Computed values

crystal & symmetry & theory & remark & energy of mixing from YPO4 and LaPO4 in the I41/amd structure [meV/atom] \\
\hline
LaYP$_{2}$O$_{8}$ & I-4m2 & GGA-PBE & doubtful: it includes the strain energy of another functional's geometry & 21.57 \\